Computed values

r2SCAN+rVV10 predicts that W3TaTe8 (P-6m2) has a crystal density of 9.245 g cm⁻³, an average distance from each atom to its closest neighbor of 2.744 angstrom, an a-axis length of 3.582 angstrom, a lattice constant c of 28.35 angstrom and a mean distance between the tellurium site and the 3 closest atoms of 2.744 angstrom.

r²SCAN predicts that Ga5ZnRu4 (P4/mmm) has a crystal density of 9.887 g cm⁻³, an average distance from each atom to its closest neighbor of 2.576 angstrom, an a-axis length of 3.098 angstrom, a lattice constant c of 14.32 angstrom and a mean distance between the zinc site and the 14 closest atoms of 2.786 angstrom.

r²SCAN gives Pt3Fe3Nb2 (Pmmm) a crystal density of 13.63 g cm⁻³, an average distance from each atom to its closest neighbor of 2.660 angstrom, an a-axis length of 3.842 angstrom, a b-axis length of 3.906 angstrom, a lattice constant c of 7.622 angstrom and a mean distance between the niobium site and the 12 closest atoms of 2.727 angstrom.

HSE gives Cs3VO4 (Imm2) a crystal density of 4.354 g cm⁻³, an average distance from each atom to its closest neighbor of 2.139 angstrom, an a-axis length of 6.407 angstrom, a b-axis length of 8.929 angstrom, a lattice constant c of 6.848 angstrom and a mean distance between the vanadium site and the 4 closest atoms of 1.710 angstrom.

GGA-PBEsol predicts that Pb3Mg2Sn3S8 (Cm) has a crystal density of 5.798 g cm⁻³, an average distance from each atom to its closest neighbor of 2.781 angstrom, an a-axis length of 26.62 angstrom, a b-axis length of 4.003 angstrom, a lattice constant c of 6.924 angstrom and a lattice parameter β (conventional cell) of 95.08 °.

GGA-PBEsol predicts that Zr3Cr2C2N3 (R3m) has a crystal density of 6.850 g cm⁻³, an average distance from each atom to its closest neighbor of 2.168 angstrom, an a-axis length of 3.160 angstrom, a lattice constant c of 37.31 angstrom and a mean distance between the zirconium site and the 6 closest atoms of 2.273 angstrom.

r²SCAN gives CdCu2SiSe4 (I-42m) a crystal density of 5.402 g cm⁻³, an average distance from each atom to its closest neighbor of 2.378 angstrom, an a-axis length of 5.738 angstrom, a lattice constant c of 10.90 angstrom and a mean distance between the silicon site and the 4 closest atoms of 2.305 angstrom.

GGA-PBEsol gives Co4NiTa (F-43m) a crystal density of 11.43 g cm⁻³, an average distance from each atom to its closest neighbor of 2.424 angstrom, an a-axis length of 6.512 angstrom and a mean distance between the nickel site and the 16 closest atoms of 2.728 angstrom.

HSE gives Pb2Mg2S2TeSe (Pm) a crystal density of 4.813 g cm⁻³, an average distance from each atom to its closest neighbor of 2.588 angstrom, an a-axis length of 6.525 angstrom, a b-axis length of 4.404 angstrom, a lattice constant c of 8.809 angstrom and a lattice parameter β (conventional cell) of 90.85 °.

GGA-PBEsol gives Co3Cu7 (Cm) a crystal density of 9.331 g cm⁻³, an average distance from each atom to its closest neighbor of 2.454 angstrom, an a-axis length of 15.40 angstrom, a b-axis length of 2.488 angstrom, a lattice constant c of 5.956 angstrom and a lattice parameter β (conventional cell) of 104.2 °.

HSE predicts that CaRbSbCl6 (P312) has a crystal density of 2.444 g cm⁻³, an average distance from each atom to its closest neighbor of 2.747 angstrom, an a-axis length of 7.086 angstrom, a lattice constant c of 7.187 angstrom and a mean distance between the rubidium site and the 6 closest atoms of 3.354 angstrom.

r2SCAN+rVV10 gives Mo3ZrSe6Te2 (P3m1) a crystal density of 6.715 g cm⁻³, an average distance from each atom to its closest neighbor of 2.613 angstrom, an a-axis length of 3.507 angstrom, a lattice constant c of 25.73 angstrom and a mean distance between the molybdenum site and the 6 closest atoms of 2.626 angstrom.

HSE gives FeY2BiO6 (R3) (remark: not the ground state) a crystal density of 6.453 g cm⁻³, an average distance from each atom to its closest neighbor of 2.117 angstrom, an a-axis length of 5.629 angstrom, a lattice constant c of 15.15 angstrom and a mean distance between the yttrium site and the 6 closest atoms of 2.283 angstrom.

r²SCAN gives Cd5Au (P21/m) a crystal density of 10.00 g cm⁻³, an average distance from each atom to its closest neighbor of 2.937 angstrom, an a-axis length of 4.179 angstrom, a b-axis length of 8.858 angstrom, a lattice constant c of 6.840 angstrom and a lattice parameter β (conventional cell) of 95.55 °.

HSE06+D3 predicts that SiF4 (C2/c) has a crystal density of 2.288 g cm⁻³, an average distance from each atom to its closest neighbor of 1.564 angstrom, a lattice parameter β (conventional cell) of 117.0 ° and a mean distance between the silicon site and the 4 closest atoms of 1.564 angstrom. Experiment gives SiF4 (cubic, I-43m) a density of 2.12 g/cm³.

GGA-PBEsol gives Zr2Ti2Ru3N7 (R3m) a crystal density of 7.984 g cm⁻³, an average distance from each atom to its closest neighbor of 2.126 angstrom, an a-axis length of 3.168 angstrom, a lattice constant c of 48.78 angstrom and a mean distance between the ruthenium site and the 6 closest atoms of 2.123 angstrom.

GGA-PBEsol gives Li4BaGeSi2 (P4/mmm) a crystal density of 2.874 g cm⁻³, an average distance from each atom to its closest neighbor of 2.651 angstrom, an a-axis length of 4.507 angstrom, a lattice constant c of 8.359 angstrom and a mean distance between the lithium site and the 4 closest atoms of 2.723 angstrom.

r²SCAN predicts that WCrPb2O6 (Fm-3m) (uniaxial [110] strain of +0.8%) has a crystal density of 9.999 g cm⁻³, an average distance from each atom to its closest neighbor of 2.131 angstrom, a smallest first-neighbour distance of oxygen of 1.959 angstrom, a first-shell O bond distance (max.) of 1.996 angstrom and a strain averaged over the two transverse directions of -0.259 %.

r²SCAN gives SnLi4SiS6 (Cm) a crystal density of 2.454 g cm⁻³, an average distance from each atom to its closest neighbor of 2.262 angstrom, an a-axis length of 6.794 angstrom, a b-axis length of 11.69 angstrom, a lattice constant c of 6.792 angstrom and a lattice parameter β (conventional cell) of 113.0 °.

r²SCAN predicts that Pt2RuTi3Si3 (P3m1) has a crystal density of 7.837 g cm⁻³, an average distance from each atom to its closest neighbor of 2.507 angstrom, an a-axis length of 4.045 angstrom, a lattice constant c of 10.76 angstrom and a mean distance between the ruthenium site and the 8 closest atoms of 2.572 angstrom.

r²SCAN gives CsVI6 (F-43m) a crystal density of 4.377 g cm⁻³, an average distance from each atom to its closest neighbor of 2.874 angstrom, an a-axis length of 11.28 angstrom and an I-site bond distance averaged over the first neighbor shell of 2.715 angstrom.

r²SCAN gives Pt2CoTi3Si3 (P3m1) a crystal density of 7.668 g cm⁻³, an average distance from each atom to its closest neighbor of 2.462 angstrom, an a-axis length of 3.996 angstrom, a lattice constant c of 10.60 angstrom and a Pt-site bond distance averaged over the first neighbor shell of 2.510 angstrom.

r²SCAN gives PbCd6S3Te4 (R3m) a crystal density of 5.510 g cm⁻³, an average distance from each atom to its closest neighbor of 2.696 angstrom, an a-axis length of 4.420 angstrom, a lattice constant c of 79.51 angstrom and a mean distance between the lead site and the 4 closest atoms of 3.121 angstrom.

HSE gives CdAlPS (R3m) a crystal density of 3.732 g cm⁻³, an average distance from each atom to its closest neighbor of 2.371 angstrom, an a-axis length of 3.962 angstrom, a lattice constant c of 19.88 angstrom and a mean distance between the aluminum site and the 4 closest atoms of 2.366 angstrom.

HSE gives ZnHgMg3Te5 (R3m) a crystal density of 4.905 g cm⁻³, an average distance from each atom to its closest neighbor of 2.760 angstrom, an a-axis length of 4.539 angstrom, a lattice constant c of 55.60 angstrom and a mean distance between the tellurium site and the 4 closest atoms of 2.780 angstrom.

r²SCAN gives Ga2InY2P5 (I4mm) a crystal density of 4.785 g cm⁻³, an average distance from each atom to its closest neighbor of 2.564 angstrom, an a-axis length of 3.907 angstrom, a lattice constant c of 26.70 angstrom and a P-site bond distance averaged over the first neighbor shell of 2.711 angstrom.

GGA-PBEsol predicts that Fe3N (P6322) has a crystal density of 7.792 g cm⁻³, an average distance from each atom to its closest neighbor of 1.877 angstrom, an a-axis length of 4.578 angstrom, a lattice constant c of 4.263 angstrom and a mean distance between the iron site and the 2 closest atoms of 1.877 angstrom. Measurements on it find a density of 7.36 g/cm³ and a = 4.698, c = 4.379 Å (siderazot).

GGA-PBEsol gives Sn2Mn2Y (I4/mmm) (remark: not the ground state) a crystal density of 7.328 g cm⁻³, an average distance from each atom to its closest neighbor of 2.698 angstrom, an a-axis length of 4.068 angstrom, a lattice constant c of 11.95 angstrom and a mean distance between the yttrium site and the 8 closest atoms of 3.205 angstrom.

r²SCAN predicts that CaO4 (C2/c) has a crystal density of 3.151 g cm⁻³, an average distance from each atom to its closest neighbor of 1.556 angstrom, an a-axis length of 4.758 angstrom, a b-axis length of 7.625 angstrom, a lattice constant c of 6.061 angstrom and a lattice parameter β (conventional cell) of 93.88 °.

HSE predicts that NbNaSe2 (P-6m2) has a crystal density of 5.602 g cm⁻³, an average distance from each atom to its closest neighbor of 2.696 angstrom, an a-axis length of 3.528 angstrom, a lattice constant c of 7.531 angstrom and a mean distance between the selenium site and the 3 closest atoms of 2.612 angstrom.

HSE predicts that ScInN2 (P-3m1) (ordered P-3m1 structure with 25% unlike-atom pairs) has a crystal density of 5.555 g cm⁻³, an average distance from each atom to its closest neighbor of 2.153 angstrom, an a-axis length of 3.728 angstrom and a lattice constant c of 18.66 angstrom.

HSE predicts that CsHF2 (caesium bifluoride) (P63/mmc) has a crystal density of 2.991 g cm⁻³, an average distance from each atom to its closest neighbor of 1.608 angstrom, an a-axis length of 4.648 angstrom and a mean distance between the cesium site and the 6 closest atoms of 3.035 angstrom. Measurements on CsHF2 (tetragonal, I4/mcm) find a density of 3.86 g/cm³ (298 K).